DFT results

Crystal & Symmetry & System & Theory & Remark & Result \\
\hline
bare (0001) surface of α-Al2O3 & - & etch step Br2(g) → Br (on 1 Al) + Br (on 1 O), with the surface's O-Al formed (Br2 breaking its Br-Br bond), 1.37 nm² surface cell & r²SCAN+rVV10 & charges from the smooth valence density & net charge of the gas-derived atoms from Bader analysis of the adsorbed product state -0.44 e \\
dissociation of adsorbed CH3CH(CH3)OH into adsorbed CH3CH(CH3)O and H on F-precovered Rh(111) (9.9 F atoms per nm²) & - & surface cell area 1.01 nm² & rev-vdW-DF2 & - & d(O–H) at the transition state for the bond being cleaved 1.60 Å; magnitude of the imaginary vibrational wavenumber at the saddle point, slab kept rigid 702 1/cm; q_ads(TS), net Bader charge -0.01 e; ZPE(TS) − ZPE(reactant state) -0.21 eV \\
interstitial F at the coincidence interface of RuAl(110) with O-terminated α-quartz SiO2(0001) & - & most stable interstitial site, one solute atom per 1.26 nm², matched at 10:6 surface cells, rotated by 0°, SiO2 strained by 1.1% and -1% & r2SCAN & not checked against measurements; an idealized interface, with no sites tried inside the SiO2; the partner has distorted; may not be fully relaxed; the host has moments that may be an artifact; the interface was relaxed in a higher electronic state & segregation energy relative to an interstitial site in bulk RuAl (negative = favourable) -5.14 eV \\
a Ge dangling bond (backed by two O and one Ge) near the interface of GeO2 on Ge(001) (model 2) & - & 1.1 Å into the amorphous GeO2 from interface 1, total charge 0, reaction: Ge-H + H′2 → Ge-H′ + HH′ & HISS & one path at one site in one model; not checked against measurements & forward activation energy 2.97 eV; activation energy of the reverse reaction 2.53 eV; reaction energy 0.44 eV \\
rearranged form of amorphous SiO2 with F & - & one impact of a neutral 25 eV Xe atom, incident along the normal, on a line that passes 0.56 Å from F 1.4 Å below the top and 0.92 Å from Si 2.3 Å below the top, slab at 0 K & r²SCAN molecular dynamics & the slab is thin for this impact; one trajectory, not a mean; a learned potential made the glass & largest depth attained by Xe along the inward normal from the uppermost host atom (negative above it) 2.71 Å \\
Si3H8 adsorbed on the CO-precovered (3.4 nm⁻²), Co/Si-terminated CoSi(100) surface & - & surface cell area 1.17 nm² & RPBE//rev-vdW-DF2 & the same calculation in rev-vdW-DF2 missed its lab check on clean surfaces; it may split as it lands & ΔE_ads (negative for stable adsorption) -0.95 eV \\
the reactant complex of the gas-phase protolysis AlH(CH3)2 + (CH3)2NNH2 → Al(CH3N(CH3)NH)(CH3)2 + H2 & - & singlet & PBE0-D3(BJ)//ωB97X-D3(BJ) & not checked against measurements & enthalpy minus the summed enthalpies of the isolated reactants, all at 298 K -117.1 kJ/mol \\
As dangling bond on an As–As pair whose other back-bonds go to two Ga, near the Al$_2$O$_3$/As-terminated GaAs(001) interface & - & 1.2 Å into the GaAs from interface 1, the upper As-terminated (001) face of GaAs against Al2O3, total charge 0, reaction: among the atoms of As• + HCl, a step that breaks Cl-H and forms As-H & r2SCAN & one path at one site in one model; not checked against measurements & reaction energy -1.77 eV \\
orthorhombic Sb2Se3 & Pnma & Sn on Se's site, on the 4c site with 3 Sb neighbours at a mean 2.87 Å & HSE06 & - & transition level ε(4+/0) measured from the VBM 0.64 eV; transition level ε(4+/0) measured down from the CBM 0.81 eV \\
(10-14) FeCl2 surface & - & reaction Fe* + 2 Cl* + en(g) → Fe vacancy + FeCl2(en)(g) (en = ethylenediamine) at a top Fe atom (originally bonded to 5 Cl), 1.50 nm² surface cell & r²SCAN+rVV10 & not checked against measurements; includes a rearrangement of the surface; the vacancy's form may be peculiar to r2SCAN+rVV10 & total reaction energy per atom removed 0.26 eV \\
inward migration of atomic oxygen at the (10-10) surface of ruthenium & - & most weakly bound atom of a 10.1 atoms/nm² O adlayer (7 per cell), the rest remaining adsorbed, from its most stable subsurface site within 2.15 Å of the surface to its most stable site at a depth of 2.15–4.3 Å & r²SCAN+rVV10 on rescaled rev-vdW-DF2 geometries & not checked against measurements; the saddle leads to a state with another adatom moved & zero-point-exclusive overall barrier height 2.13 eV \\
a-InGaZnO (In:Ga:Zn = 2:3:1) & - & In atom (bonded to 5 O; 3.93 Å from the defect) at interstitial H (charge -1; as a hydroxyl; nearest metals Ga at 2.4 Å, Ga at 2.5 Å, In at 2.6 Å, Ga at 2.8 Å and In at 3.2 Å) & HSE06 on r²SCAN geometries & such values missed their lab check, which had only other elements; a learned potential made the glass; the structure isn't a minimum in HSE06; metals trap two of the electrons, and in HSE06 such forms are almost never as stable as charge +1 & ¹¹⁵In C_Q -222 MHz \\
CoCp2 adsorbed on bare bixbyite In2O3(111) & - & associative (non-dissociative) adsorption at 0.56 nm⁻² & r²SCAN+rVV10 & not checked against measurements; a self-trapped state could be lower; the gap nearly closes, so it's sensitive to the cell and method & binding energy to the surface (negative if bound) -1.53 eV \\
monoclinic HfO2 & P21/c & Lu on Hf's site next to a vacancy of O, in its lowest form at each charge & HSE06 & not checked against measurements & variation in defect formation energy with Fermi level at the top of the valence band, charge state +1, isotropic volume change of -1.5% 65 meV; variation in defect formation energy with Fermi level at the top of the valence band, charge state +1, isotropic volume change of +1.5% -78 meV; E_form(ε_biax = -2%) − E_form(ε_biax = 0), (001) plane, q = +1, EF = EV 15 meV; E_form(ε_biax = +2%) − E_form(ε_biax = 0), (001) plane, q = +1, EF = EV -124 meV; formation energy change ΔE_form at the VBM for defect charge +1 (uniaxial stress ∥ [100], -1% strain) -4 meV; formation energy change ΔE_form at the VBM for defect charge +1 (uniaxial stress ∥ [100], +1% strain) -2 meV \\
cubic Ni & No. 225 & B-steps, running along a close-packed direction with triangular microfacets, on the (111) surface, vicinal model: unreconstructed (221), single-height steps, terrace width = 7.1 Å & r²SCAN+rVV10 on rescaled PBEsol geometries & this method missed its lab check & step formation energy E_step per unit cell along the step 421 meV; step line energy 171.6 meV/Å \\
clean AlN(10-10) surface & - & reaction CBr4(g) → CBr3* + Br* (dissociative adsorption; CBr3 goes to the Al atom and Br to the N atom) at two bonded surface atoms (bare Al and bare N), 1.23 nm² supercell & r²SCAN+rVV10 & a much lower form of the product may exist & Δμz per cell (z outward, surface after the step minus surface before, any gaseous product removed) -0.03 e Å \\
monoclinic ZrO2 & No. 14 & Y_Zr-Y_Zr, charge -1, spin 1/2, about C1 symmetry, nucleus: O with 2 Zr at 2.00 to 2.10 Å and 1 Y at 2.18 Å, 2.86 Å from the atom with the most spin & r²SCAN on HSE06 geometries & this charge is never the stable one; in a test radical the isotropic part was over 25% off the all-electron value & ¹⁷O isotropic hyperfine coupling constant -5.71 MHz; anisotropic ¹⁷O hyperfine coupling constant b (A∥ = a + 2b) -5.48 MHz \\
clean Cu(111) & - & C atom (bonded to 3 H and N; one of 2 alike) of intact adsorbed AlH3(NEtMe2), coverage = 1.14/nm2 & r²SCAN+rVV10 & at best metastable, as a reacted form is lower & C–H bond length 1.09 Å; C–N bond length 1.48 Å; z − z(top heavy atom of the adsorbate-free surface) 4.4 Å \\
beta-Si3N4 & P63/m & Si on N's site next to Si on N's site, charge +1, spin 1/2, on the N site with 3 Si at a mean 1.73 Å and the N site with 3 Si at a mean 1.73 Å, about C3 symmetry, nucleus: N with 3 Si at 1.72 to 1.74 Å, 3.15 Å from the atom with the most spin, mean of 6 alike & HSE06 & this charge is never the stable one & ¹⁴N A-tensor eigenvalue of smallest magnitude 0.93 MHz; intermediate-magnitude principal value of the ¹⁴N hyperfine tensor 0.94 MHz; ¹⁴N HFC tensor principal value of greatest magnitude 3.72 MHz; part of the ¹⁴N hyperfine constant a_iso due to core-electron spin polarization -0.83 MHz \\
gas-phase protolysis Ru(MeCp)2 + HCl → Ru(MeCp)Cl + MeCpH & - & MeCpH: 1-methylcyclopentadiene & ωB97M-V//ωB97X-D3(BJ) & this method missed its lab check on activation energies; the saddle lies below the separated products & Δ‡H at 298 K (singlet PES, referenced to separated reactants) 139.0 kJ/mol \\
TaN & P-62m & V migration by the interstitial mechanism & RPBE on r²SCAN geometries & not checked against measurements & migration barrier within the (001) plane 1.08 eV; migration barrier in all three dimensions 1.22 eV \\
Mo2C & Pbcn & Re migration by the interstitial mechanism, axes a < c < b & r2SCAN & not checked against measurements & diffusion barrier along [001] 0.65 eV; migration barrier in all three dimensions 0.98 eV; dissolution energy of Re at the rate-limiting saddle point (reference: bulk rhenium) 6.75 eV; ΔE (true interstitial − most stable form, on a host atom's site) 0.14 eV; activation energy for migration as a true interstitial, with no stop on a host atom's site 0.51 eV \\
ligand-exchange pathway from W(CH3)2F4 + Al(CH3)3 to W(CH3)3F3 + Al(CH3)2F in the gas phase & - & - & PBE0-D3(BJ)//ωB97X-D3(BJ) & not checked against measurements & ΔrH(298 K) -45.9 kJ/mol \\
orthorhombic Ni2Si & No. 62 & K diffusion via vacancies, at a Ni lattice site with a paired Ni vacancy, cell axes ordered b < a < c & r2SCAN & in the lowest pair an atom of Si has filled the Ni vacancy and left its own site empty & Bader charge of K in the lowest-energy configuration 0.57 e; local magnetic moment on K in the most stable configuration 0 Bohr magnetons; relaxation volume in the lowest-energy state 11.9 Å^3; shortest K-Ni distance in the lowest-energy state 2.50 Å; shortest K-Si distance in the lowest-energy state 2.97 Å \\